Computed values

Crystal  System  Functional  Remark  Result
elementary step CH$_{2}$CHCHCH$_{2}$O* + * → CH$_{2}$CHCHCHO* + H* on Ru(0001)  -  RPBE//rev-vdW-DF2  -  activation energy from the adsorbed reactant 0.51 eV
*HCOOH → *HCOO + *H on Mo(110) predosed with fluorine to 7.1 atoms nm⁻²  slab area 1.12 × 10⁻¹⁴ cm² per cell  rev-vdW-DF2  this method missed its lab check on clean surfaces' barriers; the layer rearranges into a higher form than its reference, and a lower one may exist; further bonds break past the saddle  activation energy from the adsorbed reactant 0.72 eV; reverse barrier referenced to the products adsorbed separately 1.54 eV; ΔΔE_TS (covered − clean, each vs. gas phase) 0.45 eV